Compound; Space group; Case; Theory; Result
diamond cubic Si; Fd3̄m, No. 227; nearest-neighbor Cᵢ–C(Si) pair; HSE06; "association energy (energy cost of separating the pair) for Fermi energy at the valence band edge 1.19 eV; association energy (energy cost of separating the pair) for Fermi energy at mid-gap 1.52 eV; association energy (energy cost of separating the pair) for Fermi energy at the conduction band edge 1.42 eV; association energy (energy cost of separating the pair) for neutral defects 1.52 eV"
(010)-oriented Y₂Ru₄IrB₄ surface; Fmmm, No. 69; terminated by half a layer of Y₂Ir, with 2 B beneath; r²SCAN; surface energy γ 1.99 J m⁻²